Simulation summary

gaseous CuF(vtms), name: fluoro(vinyltrimethylsilane)copper by G0W0@ωB97X-D3(BJ)//ωB97X-D3(BJ) (remark: not checked against measurements) → binding energy of occupied level 1 counted down from the HOMO, degenerate levels counted once 9.3 eV, binding energy of occupied level 2 counted down from the HOMO, degenerate levels counted once 9.8 eV, binding energy of occupied level 3 counted down from the HOMO, degenerate levels counted once 9.9 eV, binding energy of occupied level 4 counted down from the HOMO, degenerate levels counted once 10.5 eV, binding energy of occupied level 5 counted down from the HOMO, degenerate levels counted once 10.6 eV, binding energy of occupied level 6 counted down from the HOMO, degenerate levels counted once 11.0 eV
baddeleyite (zirconium oxide), Mg atom occupying a Zr lattice site paired with a Ta atom occupying a Zr lattice site, charge-state-specific ground-state geometry by HSE06 (remark: the supercell may bias an open shell's anisotropy; not checked against measurements) → ΔEf (q = -2, EF = E_VBM) at a hydrostatic volume change ΔV/V0 = -1.5% -18 meV, ΔEf (q = -2, EF = E_VBM) at a hydrostatic volume change ΔV/V0 = +1.5% 50 meV, formation energy at -2% (001) biaxial strain relative to the unstrained crystal, charge state -2, Fermi level at the valence band maximum 68 meV, formation energy at +2% (001) biaxial strain relative to the unstrained crystal, charge state -2, Fermi level at the valence band maximum -33 meV, ΔEf (q = -2, EF = E_VBM) at -1% strain under uniaxial stress along [100] 65 meV, ΔEf (q = -2, EF = E_VBM) at +1% strain under uniaxial stress along [100] -63 meV